DFT results

1. Cs₄BiSb₃ (P-1, no. 2): r²SCAN bulk modulus K 12 GPa
2. 4H-ZnS (P63mc): r²SCAN calculated energy band gap 2.74 eV; vs measured: band gap 3.85 eV (4H)
3. NaAlTe₃ (Pnma, no. 62), temperature: 300: r2SCAN+rVV10 κ_ph ∥ c (300 K, BTE, r2SCAN) 0.70 W/(m K)
4. CaSiAs2 (I-42d): r²SCAN volume per atom 24.1 Å^3/atom
5. Sc₃CCl₃ (I4₁32, no. 214): r²SCAN net spin moment 0.00 μ_B/atom
6. cubic boron antimonide: HSE06 with spin-orbit coupling calculated energy band gap 1.12 eV
7. CaLuHf₂N₄ (Imma, no. 74): r²SCAN photon-energy span of the optically clear window above the lowest-lying plasmon mode 0.94 eV, spectral width of the hyperbolic region 0.00 eV, CIELAB chroma C*_ab 30, L* colour parameter 32, a* (+ red, − green) 4, b* -30
8. Sc3P2S (Immm), spin-orbit: if heavy: r²SCAN electrical resistivity of a square nanowire 8 nm wide at 300 K (r2SCAN, with any SOC correction) 26.7 μΩ cm
9. Cu₃Ta₇O₁₉(01-1) surface (P-1, no. 2): r2SCAN+U surface energy σ 1.22 J/m^2
10. chalcopyrite copper gallium telluride: perturbation theory (r2SCAN) optical dielectric constant (AMSET input) 11.5
11. Sc₄In₄N (P4/mmm, no. 123): phonons alone in r2SCAN, at 300 K electron λ_mfp (300 K, r2SCAN) 12.8 nm
12. CaYSi₄ (I-4m2, no. 119): r²SCAN ΔH_f -0.49 eV per atom